compound, space group, case, functional, remark, result
YMgGa, P-62m, structure optimized with r2SCAN, DFT (r2SCAN), -, "specific Sharvin conductance, (0001) plane 0.102 ×10¹⁵ S/m²; specific Sharvin conductance, (10-10) plane 0.0492 ×10¹⁵ S/m²; specific Sharvin conductance, (11-20) plane 0.0481 ×10¹⁵ S/m²; specific Sharvin conductance, (10-11) plane 0.0900 ×10¹⁵ S/m²"
bare TiSi2 (001) substrate (C54 phase), -, "surface Ti atom (bonded to H and 8 Si, and to C of the adsorbate; level with the adsorbate-free surface's top heavy atom) beside reacted Ta(NMe2)5 (split into C8H24N4Ta (on Si and Ti) and C2H6N (on Ti)), coverage = 0.64/nm2", r2SCAN ΔSCF on r2SCAN+rVV10 geometries, "its lab check passed, but had no case like this; the thin slab distorts; the surface is metastable, as it has a lower form; other products may be lower", Ti 2p3/2 binding energy shift relative to the substrate peak 0.41 eV; initial-state term of ΔEB(Ti 2p3/2) relative to the substrate line 0.74 eV; core-hole screening contribution to the Ti 2p3/2 BE shift relative to the substrate signal -0.33 eV
Ru(0001) (clean surface), -, "reaction [C6H6N]* + Hf(MeCp)2Me(OMe) → Me* + [C6H6N]Hf(MeCp)2(OMe)* (Hf(MeCp)2Me(OMe) = methoxo(methyl)bis(methylcyclopentadienyl)hafnium) at a full inhibitor layer of aniline (bound by aniline → C6H6N* + ½ H2; 1.9 per nm²), cell footprint 1.57 nm², gas pressure set to 10 Pa", transition-state theory on rev-vdW-DF2//r2SCAN+rVV10, "not checked against measurements; the product can fall back, so it assumes a further step that takes 1 s; with estimated vibrations", "log10 of the net rate per site in s⁻¹ at 150 °C, ignoring competing reactions -0.5; log10 of the net rate per site in s⁻¹ at 250 °C, ignoring competing reactions -3.1; log10 of the net rate per site in s⁻¹ at 350 °C, ignoring competing reactions -5.4"
4H-SiC(0001) slab with every top-layer silicon atom terminated by one OH group, -, "(dimethylamino)trimethylsilane adsorbed, cell footprint 0.98 nm², gas pressure set to 10 Pa", transition-state theory on HSE06-D3(BJ)//r2SCAN+rVV10, not checked against measurements; on the hexagonally stacked one of this polytype's two terraces, "log10(equilibrium coverage) of the molecularly adsorbed species at 250 °C, as a fraction of sites and with reactions neglected -8.5"